Q: What does r²SCAN + Boltzmann transport with a constant relaxation time give for BaIrP in P213 (r²SCAN geometry) (remark: this method missed its lab check on Hall coefficients for a constant mean free path)?
A: The weak-field ordinary Hall coefficient at 295 K is 11.9 ×10⁻¹⁰ m³/C.

Task: estimate the PBEsol + Boltzmann transport with a constant mean free path result for TaSn2 in Fddd (r2SCAN-relaxed structure, a < b < c) (remark: the same calculation in r2SCAN missed its lab check).
Answer: ordinary R_H at 295 K (H ∥ a, low-field limit, negative if electron-like) -3.98 ×10⁻¹⁰ m³/C, ordinary Hall effect (OHE) coefficient in a weak b-axis magnetic field at 295 K (negative for electrons) 0.144 ×10⁻¹⁰ m³/C, normal Hall coefficient at 295 K in a weak magnetic field parallel to c (negative for n-type conduction) 1.29 ×10⁻¹⁰ m³/C and direction-averaged ordinary low-field Hall coefficient R_H at 295 K (negative for electrons) -0.849 ×10⁻¹⁰ m³/C

Task: estimate the PBEsol + Boltzmann transport with a constant relaxation time result for LaAuIn in P-62m (r²SCAN geometry) (remark: the same calculation in r2SCAN missed its lab check on Hall coefficients for a constant mean free path; so anisotropic that a polycrystal's value can lie far from the mean).
Answer: ordinary R_H at 295 K (H ∥ a, low-field limit, negative if electron-like) 4.54 ×10⁻¹⁰ m³/C, normal Hall coefficient at 295 K in a weak magnetic field parallel to c (negative for n-type conduction) 23.5 ×10⁻¹⁰ m³/C and direction-averaged ordinary low-field Hall coefficient R_H at 295 K (negative for electrons) 10.9 ×10⁻¹⁰ m³/C

Task: estimate the LAK + Boltzmann transport with a constant mean free path result for vulcanite CuTe in Pmmn (r2SCAN structure, axes a < b < c) (remark: the same calculation in r2SCAN missed its lab check; without dispersion, so weakly bound layers or chains may lie too far apart; the lattice has imaginary phonons at 295 K in one or more functionals; so anisotropic that a polycrystal's value can lie far from the mean; numerically unsure, as it hardly conducts in one direction).
Answer: ordinary R_H at 295 K (H ∥ a, low-field limit, negative if electron-like) -1.07 ×10⁻¹⁰ m³/C, ordinary Hall effect (OHE) coefficient in a weak b-axis magnetic field at 295 K (negative for electrons) -2.48 ×10⁻¹⁰ m³/C, normal Hall coefficient at 295 K in a weak magnetic field parallel to c (negative for n-type conduction) 1.03 ×10⁻¹⁰ m³/C and direction-averaged ordinary low-field Hall coefficient R_H at 295 K (negative for electrons) -0.837 ×10⁻¹⁰ m³/C

Q: What does HSE06 + Boltzmann transport with a constant relaxation time give for LaPt4Ge12 in Im-3 (r²SCAN geometry) (remark: the same calculation in r2SCAN missed its lab check on Hall coefficients for a constant mean free path)?
A: The weak-field ordinary Hall coefficient at 295 K is 0.732 ×10⁻¹⁰ m³/C.

Q: What does r²SCAN + Boltzmann transport with a constant relaxation time give for LaCoSi3 in I4mm (r²SCAN geometry) (remark: this method missed its lab check on Hall coefficients for a constant mean free path)?
A: The ordinary R_H at 295 K (H ∥ a, low-field limit, negative if electron-like) is 0.804 ×10⁻¹⁰ m³/C, the normal Hall coefficient at 295 K in a weak magnetic field parallel to c (negative for n-type conduction) is 0.723 ×10⁻¹⁰ m³/C and the direction-averaged ordinary low-field Hall coefficient R_H at 295 K (negative for electrons) is 0.777 ×10⁻¹⁰ m³/C.

Task: estimate the HSE06 + Boltzmann transport with a constant relaxation time result for CaAg2 in Imma (r2SCAN-relaxed structure, a < b < c) (remark: the same calculation in r2SCAN missed its lab check on Hall coefficients for a constant mean free path).
Answer: ordinary R_H at 295 K (H ∥ a, low-field limit, negative if electron-like) -4.54 ×10⁻¹⁰ m³/C, ordinary Hall effect (OHE) coefficient in a weak b-axis magnetic field at 295 K (negative for electrons) -1.83 ×10⁻¹⁰ m³/C, normal Hall coefficient at 295 K in a weak magnetic field parallel to c (negative for n-type conduction) -1.81 ×10⁻¹⁰ m³/C and direction-averaged ordinary low-field Hall coefficient R_H at 295 K (negative for electrons) -2.73 ×10⁻¹⁰ m³/C

Q: What does HSE06 + Boltzmann transport with a constant relaxation time give for LuCu4Al8 in I4/mmm (r2SCAN structure) (remark: the same calculation in r2SCAN missed its lab check on Hall coefficients for a constant mean free path; a component's sign depends on the scattering that is assumed)?
A: The ordinary R_H at 295 K (H ∥ a, low-field limit, negative if electron-like) is 5.84 ×10⁻¹⁰ m³/C, the normal Hall coefficient at 295 K in a weak magnetic field parallel to c (negative for n-type conduction) is 1.80 ×10⁻¹⁰ m³/C and the direction-averaged ordinary low-field Hall coefficient R_H at 295 K (negative for electrons) is 4.49 ×10⁻¹⁰ m³/C.